Calculated properties

crystal  space group  case  theory  remark  principal value of A(⁹⁹Tc) smallest in magnitude [MHz]  ⁹⁹Tc hyperfine A-tensor eigenvalue with the middle absolute value [MHz]  principal value of A(⁹⁹Tc) largest in magnitude [MHz]  core-polarization contribution to the ⁹⁹Tc isotropic hyperfine coupling [MHz]
β-Si$_3$N$_4$  No. 176  Tc replacing Si (TcSi), charge -2, spin 1/2, about C1 symmetry, nucleus: Tc with 5 N at 1.96 to 2.45 Å, part of the defect and with the most spin  HSE06  transition-metal guests' couplings missed their lab check; the orbital term is left out, and may be large  -48.7  -193  -464  -64.6